{"compound": "a-B0.43Al0.33Si0.24O0.896N0.483", "method": "r2SCAN with HSE06's shift", "remark": "a learned potential made the glass", "calculated Tauc gap [eV]": 5.26, "refractive index at 633 nm": 1.684}
{"compound": "amorphous 31.1Ta2O5-24.6Nb2O5-36.1ZrO2-8.2Y2O3 (mol%)", "method": "r2SCAN with HSE06's shift", "remark": "a learned potential made the glass", "calculated Tauc gap [eV]": 4.40, "refractive index at 633 nm": 2.128}
{"compound": "amorphous Zn55Si30W15 oxide", "method": "r2SCAN with HSE06's shift", "remark": "a learned potential made the glass", "calculated Tauc gap [eV]": 4.33, "refractive index at 633 nm": 1.823}
{"compound": "amorphous Si76B24 oxynitride with 76% N", "method": "r2SCAN with HSE06's shift", "remark": "a learned potential made the glass", "calculated Tauc gap [eV]": 4.63, "refractive index at 633 nm": 1.923}
{"compound": "amorphous 72ZnO-15WO3-13GeO2 (mol%)", "method": "r2SCAN with HSE06's shift", "remark": "a learned potential made the glass", "calculated Tauc gap [eV]": 3.44, "refractive index at 633 nm": 1.960}
{"compound": "glassy Si-Mg-O-N (cation ratio Si:Mg = 90:10, N/(N+O) = 0.2)", "method": "r2SCAN with HSE06's shift", "remark": "a learned potential made the glass", "calculated Tauc gap [eV]": 5.88, "refractive index at 633 nm": 1.597}
{"compound": "a-P14Ge5Te45S36", "method": "r2SCAN with HSE06's shift", "remark": "a learned potential made the glass; this method failed a lab check: Tauc gap, between like materials", "calculated Tauc gap [eV]": 0.873}
{"compound": "a-Si0.79Ba0.21O0.488N0.868", "method": "r2SCAN with HSE06's shift", "remark": "a learned potential made the glass", "calculated Tauc gap [eV]": 4.37, "refractive index at 633 nm": 1.871}
{"compound": "a-Sb43Se57", "method": "r2SCAN with HSE06's shift", "remark": "a learned potential made the glass; this method failed a lab check: Tauc gap, between like materials", "calculated Tauc gap [eV]": 1.16}
{"compound": "a-As33Te39Se28", "method": "r2SCAN with HSE06's shift", "remark": "a learned potential made the glass; this method failed a lab check: Tauc gap, between like materials", "calculated Tauc gap [eV]": 0.877}
{"compound": "amorphous Sb26Si18Te42Se14", "method": "r2SCAN with HSE06's shift", "remark": "a learned potential made the glass; this method failed a lab check: Tauc gap, between like materials", "calculated Tauc gap [eV]": 1.04}
{"compound": "amorphous 52.9ZrO2-41.3TiO2-5.8Nb2O5 (mol%)", "method": "r2SCAN with HSE06's shift", "remark": "a learned potential made the glass", "calculated Tauc gap [eV]": 4.30, "refractive index at 633 nm": 2.274}
{"compound": "a-SiO0.615N0.923", "method": "r2SCAN with HSE06's shift", "remark": "a learned potential made the glass", "calculated Tauc gap [eV]": 4.59, "refractive index at 633 nm": 1.790}
{"compound": "amorphous Hf71Zr20Y9 oxide", "method": "r2SCAN with HSE06's shift", "remark": "a learned potential made the glass", "calculated Tauc gap [eV]": 5.33, "refractive index at 633 nm": 2.091}
{"compound": "amorphous 49.4SiO2-30.1CaO-11.4B2O3-9Al2O3 (mol%)", "method": "r2SCAN with HSE06's shift", "remark": "a learned potential made the glass", "calculated Tauc gap [eV]": 6.60, "refractive index at 633 nm": 1.575}
{"compound": "amorphous 66Bi2O3-34Nb2O5 (mol%)", "method": "r2SCAN with HSE06's shift", "remark": "a learned potential made the glass", "calculated Tauc gap [eV]": 3.51, "refractive index at 633 nm": 2.304}
{"compound": "amorphous 88.9ZrO2-11.1Bi2O3 (mol%)", "method": "r2SCAN with HSE06's shift", "remark": "a learned potential made the glass", "calculated Tauc gap [eV]": 4.16, "refractive index at 633 nm": 2.261}
{"compound": "amorphous 33.5SiO2-32.4ZnO-11.7Ga2O3-22.3WO3 (mol%)", "method": "r2SCAN with HSE06's shift", "remark": "a learned potential made the glass", "calculated Tauc gap [eV]": 4.36, "refractive index at 633 nm": 1.714}
{"compound": "a-Hf0.87Lu0.13O0.774N0.774", "method": "r2SCAN with HSE06's shift", "remark": "a learned potential made the glass", "calculated Tauc gap [eV]": 3.31, "refractive index at 633 nm": 2.447}
{"compound": "amorphous 50Nb2O5-30La2O3-20Al2O3 (mol%)", "method": "r2SCAN with HSE06's shift", "remark": "a learned potential made the glass", "calculated Tauc gap [eV]": 4.58, "refractive index at 633 nm": 2.047}
{"compound": "a-P5Te50S45", "method": "r2SCAN with HSE06's shift", "remark": "a learned potential made the glass; this method failed a lab check: Tauc gap, between like materials", "calculated Tauc gap [eV]": 0.792}
{"compound": "a-Hf0.85Lu0.15O1.172N0.502", "method": "r2SCAN with HSE06's shift", "remark": "a learned potential made the glass", "calculated Tauc gap [eV]": 3.72, "refractive index at 633 nm": 2.307}
{"compound": "amorphous Si68B32 oxide", "method": "r2SCAN with HSE06's shift", "remark": "a learned potential made the glass", "calculated Tauc gap [eV]": 8.26, "refractive index at 633 nm": 1.460}
{"compound": "a-Sb40As15Se33Te12", "method": "r2SCAN with HSE06's shift", "remark": "a learned potential made the glass; this method failed a lab check: Tauc gap, between like materials", "calculated Tauc gap [eV]": 0.765}
{"compound": "a-Si41Te59", "method": "r2SCAN with HSE06's shift", "remark": "a learned potential made the glass; this method failed a lab check: Tauc gap, between like materials", "calculated Tauc gap [eV]": 1.18}
{"compound": "amorphous 64.6SnO2-31.2GeO2-4.2In2O3 (mol%)", "method": "r2SCAN with HSE06's shift", "remark": "a learned potential made the glass", "calculated Tauc gap [eV]": 2.50, "refractive index at 633 nm": 2.005}
{"compound": "a-Ge50Si10Se40", "method": "r2SCAN with HSE06's shift", "remark": "a learned potential made the glass; this method failed a lab check: Tauc gap, between like materials", "calculated Tauc gap [eV]": 0.764}
{"compound": "a-Sb35Ge7Se58", "method": "r2SCAN with HSE06's shift", "remark": "a learned potential made the glass; this method failed a lab check: Tauc gap, between like materials", "calculated Tauc gap [eV]": 1.34}
{"compound": "amorphous La87Zr13 oxide", "method": "r2SCAN with HSE06's shift", "remark": "a learned potential made the glass", "calculated Tauc gap [eV]": 5.01, "refractive index at 633 nm": 2.098}
{"compound": "amorphous Sb25Ge21Se29Te25", "method": "r2SCAN with HSE06's shift", "remark": "a learned potential made the glass; this method failed a lab check: Tauc gap, between like materials", "calculated Tauc gap [eV]": 0.751}
{"compound": "amorphous 58.1PbO-16.3Bi2O3-11.6WO3-14TeO2 (mol%)", "method": "r2SCAN with HSE06's shift", "remark": "a learned potential made the glass", "calculated Tauc gap [eV]": 3.04, "refractive index at 633 nm": 2.263}
{"compound": "amorphous 96.9SiO2-3.1Al2O3 (mol%)", "method": "r2SCAN with HSE06's shift", "remark": "a learned potential made the glass", "calculated Tauc gap [eV]": 7.57, "refractive index at 633 nm": 1.469}